First-principles data

We ran HSE06 hybrid DFT on the (11-20) face of yttrium copper selenide (YCuSe2) (#156) (slab thickness = 8.1 Å) and found that its calculated electronic band gap is 2.5 eV. We ran BEEF-vdW on Si substituting for C in Y4CTe2 (P-1) (1 in 5) and found that its density of states within about 0.4 eV of the Fermi energy is 0.662 states/eV per atom. We ran r2SCAN meta-GGA on tin substituting for germanium in Cu2GeS3 (#44) (on 1 of 5 sublattice sites) and found that its cell length a is 3.774 angstrom, its cell parameter along the b axis is 11.18 angstrom, its lattice parameter c is 5.297 angstrom, its doped-site bond distance d_avg, averaged over the 4 nearest neighbours is 2.453 angstrom and its relative change in mean atomic volume is 1.773 %. We ran r2SCAN meta-GGA on β-MnB4O7 and found that its maximum spin magnetic moment on a single atom is 4.562 Bohr magnetons. When SnGeSi5C (#82) is calculated with DFT (PBEsol), the volume per atom is 18 Å³ per atom. We ran DFT (PBEsol) on Au substituting for Pd in La3Pd2Ni7 (C2/m) (1 in 6) and found that its substitution energy E_sub is 0.1 eV. We ran DFT (PBEsol) on a neutral nickel-on-aluminum antisite in intermetallic RhCoNiAl (#119) (supercell of 32 atoms) and found that its density of states within about 0.4 eV of the Fermi energy is 1.171 states/eV per atom, its degree of spin polarisation around EF is -41.67 % and its maximum spin magnetic moment on a single atom is 1.409 Bohr magnetons. When praseodymium rhodium boride (PrRh3B2) (#191) is calculated with DFT (PBEsol), the density of states within about 0.4 eV of the Fermi energy is 1.361 states/eV per atom, the degree of spin polarisation around EF is 69.75 % and the maximum spin magnetic moment on a single atom is 1.873 Bohr magnetons. We ran r2SCAN meta-GGA on the (001) face of plutonium silicide (PuSi) (#62) (slab thickness = 8.4 Å) and found that its magnetic moment is 3.0 μ_B/atom. We ran r2SCAN+SOC on the intermetallic RhPd(11-20) surface (#156) (slab thickness = 8.1 Å) and found that its E_vac − EF is 4.6 eV. We ran HSE06 hybrid DFT on Pd substituting for Cu in TbCu4In (F-43m) (1 in 16) and found that its density of states within about 0.4 eV of the Fermi energy is 0.292 states/eV per atom, its degree of spin polarisation around EF is -9.79 %, its total spin magnetic moment of the cell is 24.6 Bohr magnetons and its maximum spin magnetic moment on a single atom is 6.066 Bohr magnetons. We ran LDA (VWN) on hcp Au (#194) (remark: doubtful) and found that its density of states within about 0.4 eV of the Fermi energy is 0.328 states/eV per atom. We ran DFT (PBEsol) on niobium substituting for tantalum in tantalum tungsten germanide (TaWGe) (#157) (on 1 of 9 sublattice sites) and found that its substitution energy E_sub is -0.2 eV. When antimony substituting for germanium (site 4 of 12) in SnGe6Si (#8) (on 1 of 36 sublattice sites) is calculated with HSE06 hybrid DFT, the density of states within about 0.4 eV of the Fermi energy is 0.114 states/eV per atom. We ran DFT-LDA on intermetallic Pu3Al (#99) and found that its density of states within about 0.4 eV of the Fermi energy is 2.571 states/eV per atom and its maximum spin magnetic moment on a single atom is 3.409 Bohr magnetons. We ran SevenNet-l3i5 (machine-learned potential) on a neutral vacancy on the phosphorus sublattice (next to 2 B and 2 Ga) in GaB4P5 (#44) (30-atom cell, chemical potentials of the pure elements) and found that its defect formation enthalpy ΔHf is 1.5 eV.